Calculated properties

## OsTe$_2$Cl$_{12}$ [P$\bar{1}$, #2]
r2SCAN+rVV10 results
G-modulus: 6 GPa
elastic modulus (E): 17 GPa

## ScFeCo [Imma, #74]
r²SCAN results
G-modulus: 65 GPa
elastic modulus (E): 168 GPa

## SiI$_3$ (disilicon hexaiodide) [R$\bar{3}$, #148]
r²SCAN results
G-modulus: 3 GPa
elastic modulus (E): 7 GPa

## NiTi6N7 [R-3]
r²SCAN results
G-modulus: 190 GPa
elastic modulus (E): 465 GPa

## MnPd$_4$H [C222, #21]
r²SCAN results
G-modulus: 43 GPa
elastic modulus (E): 119 GPa

## LiMnC [P4/nmm, #129]
r²SCAN results
G-modulus: 47 GPa
elastic modulus (E): 121 GPa

## TiCo$_2$As [Fm$\bar{3}$m, #225]
r²SCAN results
G-modulus: 62 GPa
elastic modulus (E): 167 GPa

## La$_6$Co$_5$GeC$_5$ [P$\bar{1}$, #2]
r²SCAN results
G-modulus: 29 GPa
elastic modulus (E): 79 GPa

## Ta3C [R-3m]
r²SCAN results
G-modulus: 52 GPa
elastic modulus (E): 146 GPa

## Ru3Ir [Pm-3m]
r²SCAN results
G-modulus: 231 GPa
elastic modulus (E): 567 GPa

## CdTe (cadmium(II) telluride)
r2SCAN+rVV10 results
G-modulus: 14 GPa
elastic modulus (E): 37 GPa
measured: shear modulus 14.2 GPa, Young's modulus 37.3 GPa

## Cr$_3$Ti$_2$S$_6$ [R$\bar{3}$, #148]
r²SCAN results
G-modulus: 66 GPa
elastic modulus (E): 158 GPa

## NaCr$_4$N$_4$ [I4/m, #87]
r²SCAN results
G-modulus: 61 GPa
elastic modulus (E): 155 GPa

## CmFe$_2$ [Fd$\bar{3}$m, #227]
r²SCAN results
G-modulus: 32 GPa
elastic modulus (E): 86 GPa

## MgVO$_2$ [I4$_1$/amd, #141]
r²SCAN results
G-modulus: 113 GPa
elastic modulus (E): 280 GPa

## Fe2TiO5 [Cmc21]
r2SCAN+U results
G-modulus: 17 GPa
elastic modulus (E): 48 GPa

## orthorhombic Mg2CdFeSb8O24 [Pmmm, No. 47]
r2SCAN+U results
G-modulus: 96 GPa
elastic modulus (E): 247 GPa

## NaZnIn$_3$Bi$_4$ [P$\bar{4}$3m, #215]
r2SCAN+rVV10 results
G-modulus: 19 GPa
elastic modulus (E): 49 GPa

## PtHg [P4/mmm]
r²SCAN results
G-modulus: 36 GPa
elastic modulus (E): 102 GPa

## Mg$_6$MnV$_2$O$_9$ [C2/m, #12]
r2SCAN+U results
G-modulus: 118 GPa
elastic modulus (E): 288 GPa

## Na$_4$WO$_5$ [P2$_1$/c, #14]
r²SCAN results
G-modulus: 48 GPa
elastic modulus (E): 115 GPa

## PbOs$_2$O$_6$ [P$\bar{3}$1m, #162]
r²SCAN results
G-modulus: 43 GPa
elastic modulus (E): 113 GPa

## Ba4Ru3O12 [R-3m]
r²SCAN results
G-modulus: 54 GPa
elastic modulus (E): 140 GPa

## AcCoNi$_2$ [R$\bar{3}$m, #166]
GGA-PBEsol results
G-modulus: 29 GPa
elastic modulus (E): 80 GPa